Calculated properties

Rb2NaTlF6 in Fm-3m, #225 was studied in DFT (r2SCAN), where its electron density-of-states effective mass equals 0.76 m_e, its electron effective density of states (Nc) at 300 K equals 1.7e+19 per cm³, its energy separation between the two lowest conduction bands equals 4.68 eV, its effective mass of holes equals 16 m_e, its valence-band density-of-states effective mass equals 32 m_e and its effective density of states at the valence band edge at 300 K equals 4.6e+21 per cm³.
Within r²SCAN+rVV10, Pb(PF6)2 in P-4m2, #115 is found to have an electron density-of-states effective mass of 4.2 m_e, an electron effective density of states (Nc) at 300 K of 2.1e+20 per cm³, an energy separation between the two lowest conduction bands of 0.34 eV, an effective mass of holes of 2.3 m_e, a valence-band density-of-states effective mass of 3.0 m_e and an effective density of states at the valence band edge at 300 K of 1.3e+20 per cm³.